Simulation summary

Calculations on [Sb(C3H2O4)(OH)4]⁻(aq) (octahedral, singlet, ligand bound by 2 carboxyl O; ligand, in any protonation state: malonate) with B3LYP-D4/C-PCM with 12 explicit outer waters yield a mean length of the Sb–O bonds to the ligand's carboxyl donors of 2.080 Å, a mean Sb–O(hydroxo) distance of 1.989 Å, a number of hydrogen bonds donated to outer-sphere water molecules of 3 and a number of hydrogen bonds donated to the solute by outer-shell water molecules of 9.